gas-phase dissociative electron attachment e⁻ + ScEt2(OH) → ScEt2⁻ + OH by B2GP-PLYP-D3(BJ)//ωB97X-D3(BJ) (remark: not checked against measurements) -> thermochemical threshold at 0 K 4.96 eV